Computed values

## a-HfO$_2$ with a surface OH coverage of 6.7 per nm², reaction CHO2* + H2O → HCOOH + OH* at a full inhibitor layer of HCOOH (bound by HCOOH + OH* → CHO2* + H2O; 6.7 per nm²), 1.19 nm² supercell
r²SCAN+rVV10 results
remark: one patch of a glass that a learned potential made
O–Hf bond length of the newly formed bond in the product: 2.16 Å